{"formula": "H-terminated Ge(100)-(2×1), one H per dimer atom, after substituting F for 6.3 H per nm²", "case": "lateral cell area of 1.28 nm²", "xc": "rev-vdW-DF2//r2SCAN+rVV10", "remark": "r2SCAN+rVV10 missed its lab check on level shifts", "modification-induced vacuum level shift, measured against the potential deep inside the slab [eV]": 2.31}
{"formula": "GaAs(110) + 17.7 F/nm² (adsorbed on the bare surface)", "case": "lateral cell area of 1.35 nm²", "xc": "r2SCAN+rVV10", "remark": "a rebuilt layer, which a real surface needn't reach; this method missed its lab check on level shifts", "modification-induced vacuum level shift, measured against the potential deep inside the slab [eV]": 1.37}
{"formula": "initially clean, siloxane-terminated α-quartz SiO2(0001) surface after adsorption of 4.9 HF molecules per nm²", "case": "lateral cell area of 1.44 nm²", "xc": "r2SCAN+rVV10", "remark": "a rebuilt layer, which a real surface needn't reach", "modification-induced vacuum level shift, measured against the potential deep inside the slab [eV]": -0.02}
{"formula": "(10-10) face of beta-Si3N4, initially pristine, after hydrogen adsorption to a coverage of 1.5 atoms per nm²", "case": "lateral cell area of 1.32 nm²", "xc": "HSE06//r2SCAN+rVV10", "modification-induced vacuum level shift, measured against the potential deep inside the slab [eV]": -0.34}
{"formula": "F-substituted GaN(0001) (3.8 N per nm² → 3 F each, F/Ga_top = 3/4)", "case": "lateral cell area of 1.05 nm²", "xc": "HSE06//r2SCAN+rVV10", "remark": "a rebuilt layer, which a real surface needn't reach; the polar slab has an unscreened field", "modification-induced vacuum level shift, measured against the potential deep inside the slab [eV]": 0.07}
{"formula": "initially bare a-Al2O3 with 14.4 HCl adsorbed per nm²", "case": "lateral cell area of 1.11 nm²", "xc": "RPBE//r2SCAN+rVV10", "remark": "a rebuilt layer, which a real surface needn't reach; one patch of a glass that a learned potential made", "modification-induced vacuum level shift, measured against the potential deep inside the slab [eV]": 1.72}
{"formula": "fluorinated anatase TiO2(001) slab with 4.7 terminal F nm⁻², in which 3.1 O nm⁻² have been exchanged, each for 2 F", "case": "lateral cell area of 1.28 nm²", "xc": "rev-vdW-DF2//r2SCAN+rVV10", "remark": "a rebuilt layer, which a real surface needn't reach", "modification-induced vacuum level shift, measured against the potential deep inside the slab [eV]": 0.26}
{"formula": "initially bare Si(100), with buckled dimers (p(2×2)), after adsorbing 13.5 F per nm²", "case": "1.18 nm² cell", "xc": "rev-vdW-DF2//r2SCAN+rVV10", "remark": "a rebuilt layer, which a real surface needn't reach; r2SCAN+rVV10 missed its lab check on level shifts", "modification-induced vacuum level shift, measured against the potential deep inside the slab [eV]": 1.13}
{"formula": "HCl-modified AlN(0001) (6.0 HCl adsorbed per nm², top Al initially 75% NH2-capped and 25% NH3-capped)", "case": "lateral cell area of 1.00 nm²", "xc": "RPBE//r2SCAN+rVV10", "remark": "the polar slab has an unscreened field", "modification-induced vacuum level shift, measured against the potential deep inside the slab [eV]": 1.49}
{"formula": "bare 2×1-reconstructed diamond(100), dimers symmetric, following chlorine adsorption to 19.8 × 10¹⁴ cm⁻²", "case": "lateral cell area of 1.01 nm²", "xc": "rev-vdW-DF2//r2SCAN+rVV10", "remark": "a rebuilt layer, which a real surface needn't reach; r2SCAN+rVV10 missed its lab check on level shifts; r2SCAN+rVV10's magnetism here may be an artefact", "modification-induced vacuum level shift, measured against the potential deep inside the slab [eV]": -0.01}
{"formula": "H-covered 4H-SiC(000-1) face (H:C = 1:1 in the top layer) after 9.2 H per nm² are replaced by I", "case": "lateral cell area of 0.98 nm²", "xc": "HSE06//r2SCAN+rVV10", "remark": "on the hexagonally stacked one of this polytype's two terraces; r2SCAN+rVV10 missed its lab check on level shifts; this coverage is unstable against its neighbours, or a lower structure was missed", "modification-induced vacuum level shift, measured against the potential deep inside the slab [eV]": 1.18}